compound; space group; theory; remark; result
Ba2PtGa3 intermetallic; Fmmm; r2SCAN; -; "barium 5d density of states at the Fermi energy per eV per barium atom 0.48; platinum 5d density of states at the Fermi energy per eV per platinum atom 0.21; gallium 4s density of states at the Fermi energy per eV per gallium atom 0.059; gallium 4p density of states at the Fermi energy per eV per gallium atom 0.60"
radium antimonide RaSb; P-62m; r2SCAN+rVV10; -; computed smallest same-k valence-to-conduction gap with SOC 0.57 eV
Rh2Ir3 intermetallic; I4/mmm; r2SCAN; -; "EFG tensor eigenvalue V_zz for Rh -0.54 ×10²¹ V/m²; rhodium electric field gradient (EFG) asymmetry parameter 0.00"
TiVRuSn; F-43m; r2SCAN + SOC; -; μ₀M_spin 0.55 T
potassium silver fluoride K2AgF3; Immm; r2SCAN; -; formation energy -2.3 eV/atom
ordered Hf0.5Zr0.5Zn3; P-6m2; r2SCAN; metallic, and in good metals electrons carry most of the heat; "K/μ 3.72; v_l 4.24 km s⁻¹; transverse sound velocity 1.89 km s⁻¹; average sound velocity 2.13 km s⁻¹; T_Debye 253 K; κ_min 0.71 W/(m K)"
cesium niobium sulfide Cs3Nb2S11; P21/c; r2SCAN+rVV10; -; "K/μ 2.79; v_l 2.79 km s⁻¹; transverse sound velocity 1.37 km s⁻¹; average sound velocity 1.54 km s⁻¹; T_Debye 149 K; κ_min 0.33 W/(m K)"
La3Pt2Si2N3; I4/mmm; r2SCAN; -; "absorption cross section per particle volume (C_abs/V) for a small sphere immersed in water, 400 to 700 nm 14 μm²/μm³; absorption cross section per particle volume (C_abs/V) for a small sphere immersed in water, 700 to 1350 nm 11 μm²/μm³"
Ti4VIr3; Pmmm; r2SCAN; -; magnetization M 0.1 μB per atom
ZrFe4Sn intermetallic; F-43m; r2SCAN; -; "number of 4d electrons per zirconium atom in filled states 3.3; band center ε_4d − E_F of occupied Zr states -2.23 eV; number of 3d electrons per iron atom in filled states 6.7; band center ε_3d − E_F of occupied Fe states -2.45 eV; number of 5s electrons per tin atom in filled states 1.4; band center ε_5s − E_F of occupied Sn states -8.28 eV"
Ti6PdN; P-1; r2SCAN; -; "modulus of elasticity in shear 61.5 GPa; Young's modulus 161 GPa; Poisson's ratio 0.31; volumetric mass density 5.60 g/cm³; bulk modulus B 137 GPa; universal anisotropy factor A_U 0.76"
RaSiH6; R-3m; r2SCAN + SOC; -; "spin splitting ΔE_VB 0.00 meV; α (VB spin splitting) 0.00 eV Å; conduction-electron spin splitting 0.00 meV; conduction-band spin-splitting coefficient α 0.00 eV Å"
rubidium calcium plutonium oxide Rb4CaPu3O8; R-3m; r2SCAN+U; -; "number of 4p electrons per rubidium atom in filled states 5.9; band center ε_4p − E_F of occupied Rb states -12.78 eV; number of 6d electrons per plutonium atom in filled states 1.3; band center ε_6d − E_F of occupied Pu states -4.44 eV; number of 5f electrons per plutonium atom in filled states 5.1; band center ε_5f − E_F of occupied Pu states -1.57 eV"
barium cobalt protactinium oxide BaCoPaO5; C2/c; r2SCAN+U; -; atomic volume 17 A^3/atom
Y4GaC2S; P-6m2; r2SCAN; -; formation energy -1.0 eV/atom
zinc iron oxide ZnFe5O8; I-4m2; r2SCAN+U; -; "C11 287 GPa; C12 103 GPa; C13 148 GPa; C33 261 GPa; C44 90.3 GPa; C66 38.7 GPa"
Sc5BS4; I4/m; r2SCAN; -; C16 13.4 GPa
CrMnFe intermetallic; P3m1; r2SCAN; -; "interband ε_2 at 0.5 eV 65; interband ε_2 at 0.75 eV 51; interband ε_2 at 1 eV 32; interband ε_2 at 1.25 eV 29; interband ε_2 at 1.5 eV 27; interband ε_2 at 2 eV 28"
Fe4Rh15Ir; P4/mmm; r2SCAN; -; density of states at the Fermi energy 0.87 per eV per atom
Eu3ThAl8; R3m; r2SCAN; -; magnetization M 0.6 μB per atom
strontium hafnium oxide Sr2HfO4; P42/ncm; GW (G₀W₀@r2SCAN); -; "computed min. direct gap 6.26 eV; Z_VBM 0.77; quasi-particle pole strength at the conduction band bottom 0.84; computed E_g (with SOC) 6.19 eV; computed smallest same-k valence-to-conduction gap with SOC 6.22 eV"
CaAuGa intermetallic; Pnma; r2SCAN; -; "calcium 3d density of states at the Fermi energy per eV per calcium atom 0.33; gold 5d density of states at the Fermi energy per eV per gold atom 0.076; gallium 4s density of states at the Fermi energy per eV per gallium atom 0.045; gallium 4p density of states at the Fermi energy per eV per gallium atom 0.62"
yttrium scandium bromide YScBr6; C2; r2SCAN+rVV10 shifted to the HSE06 gap; -; "static refractive index n(0) 1.91; high-frequency dielectric constant ε_∞ 3.66; refractive index at 589 nm 1.97; Δn (long-wavelength limit) 0.034; Δn(589 nm) 0.040; reciprocal dispersive power 23"
HfIr2Pd; P4/mmm; r2SCAN; -; "real part ε_1 of the complex permittivity for 633 nm light 3.4; imaginary dielectric function ε_2(633 nm) 18"
SrYAu intermetallic; P4/nmm; r2SCAN; -; computed E_g (with SOC) 0.00 eV
Sc2WAl3 intermetallic; P63/mmc; r2SCAN; -; "EFG tensor eigenvalue V_zz for Al -3.16 ×10²¹ V/m²; aluminum electric field gradient (EFG) asymmetry parameter 0.81; magnitude of the Al quadrupole coupling constant 11.2 MHz; Al NQR frequency ν_NQR (highest line) 3.06 MHz"
barium lanthanum tungsten oxide BaLa2WO7; P21/c; r2SCAN; -; "number of 5d electrons per tungsten atom in filled states 3.0; occupied W 5d band center relative to the valence band maximum -4.03 eV; number of 2p electrons per oxygen atom in filled states 4.9; occupied O 2p band center relative to the valence band maximum -1.85 eV"
CoCO3; Pnma; r2SCAN+U; -; "hole mass along the b-axis 4.9 m_e; m_h* along a 8.5 m_e; hole effective mass along the c axis 8.7 m_e"
Hf2Zn2In intermetallic; P4/mbm; r2SCAN; -; "number of 5p electrons per indium atom in filled states 2.6; band center ε_5p − E_F of occupied In states -3.34 eV"
strontium indium rhodium oxide Sr2InRhO6; Fm-3m; r2SCAN; -; "strontium 4d density of states at the Fermi energy per eV per strontium atom 0.071; indium 5s density of states at the Fermi energy per eV per indium atom 0.002; indium 5p density of states at the Fermi energy per eV per indium atom 0.040; rhodium 4d density of states at the Fermi energy per eV per rhodium atom 2.10; oxygen 2p density of states at the Fermi energy per eV per oxygen atom 0.28"
CsRbFeBr4; P-1; r2SCAN+U+rVV10; -; "magnitude of the Rb quadrupole coupling constant 8.64 MHz; Rb NQR frequency ν_NQR (highest line) 4.92 MHz; EFG tensor eigenvalue V_zz for Fe 19.1 ×10²¹ V/m²; iron electric field gradient (EFG) asymmetry parameter 0.11"
barium calcium ruthenium oxide Ba2CaRuO6; Fm-3m; r2SCAN; -; "number of 5p electrons per barium atom in filled states 5.9; band center ε_5p − E_F of occupied Ba states -11.43 eV; number of 4d electrons per ruthenium atom in filled states 5.4; band center ε_4d − E_F of occupied Ru states -4.92 eV; number of 2p electrons per oxygen atom in filled states 5.1; band center ε_2p − E_F of occupied O states -2.52 eV"